Compound; Symmetry; Functional; Formation energy referenced to the Cmcm phases of ScSi and ScGe [meV atom⁻¹]
Ge1 Sc2 Si1; #6; MACE-MPA-0 (machine-learned potential); 8.993